Computed values

## monoclinic BiSbSeTe2 (Cm)
r2SCAN+rVV10 results
remark: doubtful: it includes the strain energy of another functional's geometry
ΔE relative to the C2/m ordered structure (56% unlike pairs): 1.869 meV per atom